Calculated properties

With r2SCAN+rVV10, we obtain for WCp2H2 adsorbed on α-cristobalite SiO2(101) with 4.9 single silanols per nm² (coverage 0.61 per nm², intact) a shortest nonbonded distance from W of the adsorbed species to H of the substrate surface of 2.70 Å, a maximum adsorption-induced W–C bond length change of 0.022 Å and a maximum adsorption-induced W–H bond length change of 0.014 Å.